DFT results

orthorhombic PtSi, (001) face, 14.9 Å film by WC → E_vac − EF 4.73 eV; vs experimental value: PtSi (Pnma): work function 5.4 eV (300 K)